Formula & Case & Theory & Remark & Lower bound on log10 of the TiN(100):SiO₂ uptake-rate ratio at 250 °C & Lower bound on log10 of the TiN(100):SiO₂ uptake-rate ratio at 400 °C & Lower bound on log10 of the TiN(100):SiO₂ uptake-rate ratio at 550 °C & Upper bound on log10(r_TiN(100)/r_SiO₂) at 250 °C & Upper bound on log10(r_TiN(100)/r_SiO₂) at 400 °C & Upper bound on log10(r_TiN(100)/r_SiO₂) at 550 °C \\
\hline
bare TiN(100) against amorphous SiO₂ terminated by 4.1 OH per nm² & initial uptake of MoO2Br2 with no inhibitor, at 10 Pa precursor & transition-state theory on optB88-vdW//r2SCAN+rVV10 (no better than guessing on published processes) & r2SCAN+rVV10 missed its lab check on sticking probabilities; first steps on ideal surfaces, not a film's selectivity; one patch of a glass that a learned potential made; the limits are for a further step that takes 1 s or no time; the slab has a lower form; this approach missed its lab check on selectivity; uptake on TiN(100) may be too high & 2.3 & 2.9 & 3.2 & 5.2 & 5.1 & 5.1 \\